r²SCAN predicts that one impact of a neutral 15 eV Ar atom on Si0.5Ge0.5(100)-(2×1), with one Cl on each dimer atom (incident along the normal, aimed at a point 0.1 Å from the highest Si atom, on a line that passes 0.64 Å from Cl 1.9 Å above the top and 0.10 Å from Si at the top, slab at 0 K, at the moment of the greatest force on the projectile) (remark: not checked against measurements; one trajectory, not a mean) has a potential energy V (zero for the slab at rest with the projectile far away) of 7.25 eV.

r2SCAN+rVV10 on r2SCAN geometries predicts that one impact of a neutral 25 eV Ar atom on reconstructed adsorbate-free β-Si3N4(0001) (perpendicular impact, aimed 1.78 Å laterally from a N atom 0.8 Å beneath the top and 0.46 Å from a Si atom 1.9 Å beneath the top, 0 K slab, at the instant of greatest force on the projectile) (remark: not checked against measurements; one trajectory, not a mean) has a potential energy V (zero for the slab at rest with the projectile far away) of 14.08 eV.

RPBE on r2SCAN geometries predicts that one impact of a neutral 25 eV He atom on Br-passivated 2×1 Si(100) surface with each dimer atom capped by a single Br (incident along the surface normal, aim point 0.1 Å from the topmost Si, trajectory 0.77 Å from Br (2.1 Å above the top) and 0.10 Å from a top Si, T = 0 K, at peak force on the projectile) (remark: not checked against measurements; one trajectory, not a mean) has a potential energy V (zero for the slab at rest with the projectile far away) of 14.25 eV.